DFT results

NbWMo2S8 (Pmm2, no. 25) by PBE+D3(BJ) -> energy relative to the composition-weighted average of WMoS4 and NbMoS4 in their Pmmn forms 1.736 meV atom⁻¹